Simulation summary

triclinic AgCu2Cl6 (P-1) was studied in r2SCAN+SOC, where its μ_orb of Ag (spins ∥ [0.59 −0.01 1]) equals 0.029 μ_B, its μ_orb of Cu (spins ∥ [0.59 −0.01 1]) equals 0.026 μ_B, its μ_orb of Ag (spins ∥ [0.92 1 −0.91]) equals 0.081 μ_B and its μ_orb of Cu (spins ∥ [0.92 1 −0.91]) equals 0.028 μ_B.